{"compound": "dibismuth tritelluride", "space_group": "R3m, #160", "system": "sheet, 2 layers", "method": "HISS", "electron effective mass [m_e]": 0.10}
{"compound": "tetragonal antiperovskite Li2HOCl", "method": "r²SCAN+D3(BJ)", "electron effective mass [m_e]": 0.51}
{"compound": "Sr2PdO4", "space_group": "Pbam", "method": "GGA-PBEsol", "electron effective mass [m_e]": 1.56}
{"compound": "silver metaborate", "space_group": "C2/c, #15", "method": "r²SCAN", "electron effective mass [m_e]": 0.69}
{"compound": "Mg2AgAlSe4", "space_group": "I-42m", "method": "r²SCAN", "electron effective mass [m_e]": 0.19}
{"compound": "Rh3IrHf4As4", "space_group": "P-43m, #215", "method": "LDA", "electron effective mass [m_e]": 0.12}
{"compound": "Zr3Pb2O8", "space_group": "C2/m, #12", "method": "GGA-PBEsol", "electron effective mass [m_e]": 1.27}
{"compound": "AlSc2InO6", "space_group": "Cm, #8", "method": "mBJ", "remark": "doubtful", "electron effective mass [m_e]": 1.59}
{"compound": "Y2CBr2", "space_group": "R-3m, #166", "method": "LDA (VWN)", "electron effective mass [m_e]": 0.47}
{"compound": "ZnCaPH", "space_group": "P6_3mc, #186", "method": "GGA-PBEsol", "electron effective mass [m_e]": 0.39}
{"compound": "Hg2Cd2BeS5", "space_group": "P1, #1", "method": "r²SCAN", "electron effective mass [m_e]": 0.15}
{"compound": "GeSbSe3", "space_group": "R-3, #148", "method": "HSE06+D3(BJ)", "electron effective mass [m_e]": 0.11}
{"compound": "CoAsO4", "space_group": "C2/m", "system": "sheet, 1 layer", "method": "r²SCAN+D3(BJ)", "electron effective mass [m_e]": 0.90}
{"compound": "MgBeSi2AsP3", "space_group": "P1", "method": "HSE", "electron effective mass [m_e]": 0.36}
{"compound": "Pt2SnSe6", "space_group": "P-31m, #162", "method": "HSEsol", "electron effective mass [m_e]": 0.55}
{"compound": "SnZn2S4", "space_group": "P-42m, #111", "method": "SOGGA11", "electron effective mass [m_e]": 0.30}